Calculated properties

crystal & space group & case & functional & remark & result \\
\hline
Hf4GaSnN2 & P-6m2 & neutral Hf-on-Ga antisite, 32-atom cell, from the pure elements & mBEEF & doubtful: it includes the strain energy of another functional's geometry & formation energy 1.30 eV \\
Pt3Ag5 & P4/mmm & (110) surface, 9.9 Å film & r²SCAN & - & density of states within about 0.2 eV of the Fermi level 0.601 states/eV per atom \\
tritin tetraoxide & #14 & 2D form, 2-layer-thick film & HSE06+D3 & - & cleavage energy 0.30 J/m² \\
cesium lithium magnesium sulfide (CsLiMgS2) & #119 & - & PET-OMAD-S (machine-learned potential) & without LO-TO splitting & highest zone-center phonon 402 cm⁻¹ \\
MgMnBi2S4Br2 & C2/m & - & PET-OMat-S (machine-learned potential) & not the ground state & bulk modulus 34 GPa \\
Na2TlSbI6 & #146 & Mg at the Na position (site 1 of 2), 1 in every 8 substituted & SevenNet-0 (machine-learned potential) & - & substitution energy 0.09 eV \\
WMoS2Se2 & - & N at the S position (next to 2 Mo and 1 W) in a sheet, 1 in every 12 substituted & vdW-DF-cx & - & net spin moment of the cell 0.998 μB; largest spin moment on one atom 0.225 μB \\
SrRh2Zn2 intermetallic & #139 & neutral antisite Zn on the Rh sublattice (6-fold site), supercell of 30 atoms & r²SCAN & - & mean outward shift of the defect site's first shell of neighbours 0.048 Å; largest shift of a host atom 0.259 Å \\
Mg5Sc6Al intermetallic & #65 & neutral interstitial H atom, 36-atom supercell, referenced to the pure elements & PET-OMat-S (machine-learned potential) & - & formation energy -0.40 eV \\
Ba2Pt3 intermetallic & - & (110)-oriented film, approximately 7 Å thick, with Pd on the outermost Pt sites & rev-vdW-DF2 & - & density of states within about 0.2 eV of the Fermi level 0.457 states/eV per atom \\
Ca2Ti2SO5 & #42 & - & MACE-MPA-0 (machine-learned potential) & doubtful: the cell and its end members may not have kept one structure & energy of mixing from CaTiO3 and CaTiS3 in the I4/mcm structure -20.14 meV/atom \\
Hf2SiAsTe2 & #115 & 2D form, 1-layer-thick film & r²SCAN+D3(BJ) & - & mean distance to the nearest neighbour 2.778 Å; height between the outermost atoms 6.852 Å; lattice constant a 3.702 Å \\
Ti2TaCo8Al intermetallic & #25 & Zr at the Ti position (next to 2 Al, 12 Co and 2 Ti), 1 in every 4 substituted & r²SCAN & doubtful: two programs disagree under PBEsol & spin polarisation near the Fermi level -30.50 %; net spin moment of the cell 17.52 μB \\
TaW3S7Se & Cm & neutral S vacancy (site 2 of 7), 24-atom cell & r²SCAN+D3(BJ) & - & mean outward shift of the defect site's first shell of neighbours -0.037 Å; largest shift of a host atom 0.046 Å \\
Pt2SSe2Te & #6 & neutral Se vacancy (site 4 of 4), 24-atom supercell, referenced to the pure elements & r²SCAN+D3(BJ) & - & formation energy 2.21 eV \\
Mg2Cd3HgTe6 & P-4m2 & In substituting for Mg, 1 in 8 & r²SCAN+rVV10 & doubtful & substitution energy 1.90 eV \\
manganese(IV) oxide & - & (001)-oriented film, ~10 Å thick & GGA-PBEsol & not the ground state & largest spin moment on one atom 2.591 μB \\
cobalt nickel arsenide (CoNiAs) & #62 & (010)-oriented surface, 7.0 Å slab & r²SCAN+rVV10 & - & density of states within about 0.2 eV of the Fermi level 0.683 states/eV per atom \\
CoCN2 & P63/mmc & neutral Co vacancy, 32-atom cell, from the pure elements & HSE & doubtful: it includes the strain energy of another functional's geometry & formation energy -1.34 eV \\
hafnium silicide (Hf3Si2) & #127 & neutral Hf vacancy (6-fold site), supercell of 30 atoms & optB88-vdW & - & density of states within about 0.4 eV of the Fermi level 0.644 states/eV per atom \\
yttrium iridium germanide (Y4Ir7Ge6) & #229 & neutral Ir interstitial, supercell of 34 atoms & optB88-vdW & - & density of states within about 0.4 eV of the Fermi level 0.379 states/eV per atom \\
Nb2BGe & #194 & Si at the Ge position, 1 in every 8 substituted & optPBE-vdW & doubtful & substitution energy 0.01 eV \\
PdCuSn2 & P-3m1 & (11-20) surface, 8.2 Å film & r²SCAN & - & mean distance to the nearest neighbour 2.646 Å; distance between the film's outermost nuclei 6.084 Å; shortest distance between two atoms 2.627 Å \\
BaIr2RhGa4 intermetallic & #166 & Pt at the Ir position, 1 in every 8 substituted & PET-OMat-S (machine-learned potential) & - & substitution energy -0.63 eV \\
thallium monotelluride & #15 & Cd at the Tl position, 1 in every 16 substituted & LDA & doubtful: it includes the strain energy of another functional's geometry & substitution energy 0.24 eV \\
strontium magnesium fluoride (SrMg2F6) & #162 & - & LDA & - & volume 13.1 Å³ per atom \\
Pb4CdS2Se3 & Cm & - & PET-OMat-S (machine-learned potential) & - & volume 27.5 Å³ per atom \\
rubidium strontium tin telluride (Rb2SrSnTe4) & #121 & - & SevenNet-0 (machine-learned potential) & - & volume 40.3 Å³ per atom \\
titanium monosulphide & #194 & - & GGA-PBEsol & - & density of states within about 0.4 eV of the Fermi level 0.558 states/eV per atom \\
CsGeBiBr6 (11-20) surface & #149 & 10.9 Å slab & HSE & doubtful: it includes the strain energy of another functional's geometry & surface energy 0.10 J/m² \\
hafnium tantalum tin sulfide (Hf2TaSnS8) & #156 & Ti at the Hf position (site 2 of 2), 1 in every 8 substituted & HSE06+D3(BJ) & - & substitution energy 0.95 eV \\
Ti4SnC2P & #187 & - & LDA & - & density of states within about 0.2 eV of the Fermi level 0.350 states/eV per atom \\